Computed values

Task: estimate the r²SCAN result for SrRh$_{2}$As$_{2}$ (strontium rhodium arsenide) (space group P2$_{1}$/c, #14).
Answer: orbital-resolved DOS at E$_{F}$ for Sr 4d (eV⁻¹ per Sr atom) 0.28, orbital-resolved DOS at E$_{F}$ for Rh 4d (eV⁻¹ per Rh atom) 0.33, orbital-resolved DOS at E$_{F}$ for As 4s (eV⁻¹ per As atom) 0.017 and orbital-resolved DOS at E$_{F}$ for As 4p (eV⁻¹ per As atom) 0.24

Task: estimate the r²SCAN result for YMg2Ga (space group P4/mmm).
Answer: E$_{f}$ -0.3 eV atom⁻¹

Q: What does r²SCAN give for the Y-In-Sn compound Y$_{4}$InSn$_{3}$ (space group Pmm2, #25)?
A: The reflectance at a wavelength of 450 nm is 45 %, the reflectance at a wavelength of 550 nm is 42 %, the reflectance at a wavelength of 633 nm is 42 % and the reflectance at a wavelength of 650 nm is 41 %.

Q: What does r²SCAN give for PtGe (platinum germanide) (space group C2/m, #12)?
A: The position of the reflectivity dip is 610 nm and the reflectance at the dip minimum is 50 %.

Task: estimate the r²SCAN result for La3AsO6 (space group Cmc21).
Answer: mean net atomic charge of La from Bader analysis 2.14 e, mean net atomic charge of As from Bader analysis 1.68 e and mean net atomic charge of O from Bader analysis -1.35 e

Task: estimate the r2SCAN+rVV10 result for Li$_{2}$SbBr$_{6}$ (space group Pnnm, #58).
Answer: Sb spin moment magnitude (with SOC) 0.15 μ_B

Task: estimate the r²SCAN result for BiMnIn$_{2}$S$_{6}$ (bismuth manganese indium sulfide) (space group P-1, #2).
Answer: shear modulus G 20.0 GPa, modulus of elasticity 53.7 GPa, negative ratio of transverse to axial strain 0.34, theoretical density 4.73 g/cc, modulus of hydrostatic compression 55.6 GPa and universal anisotropy index A^U 1.3

Task: estimate the r2SCAN+U shifted to the HSE06 gap result for In$_{2}$CrF$_{8}$ (indium chromium fluoride) (space group C2/m, #12).
Answer: refractive index for 589 nm light polarised at an angle of 36° to the a-axis 1.54, n(589 nm) at 49° from c 1.59 and n (E ∥ b, λ = 589 nm) 1.63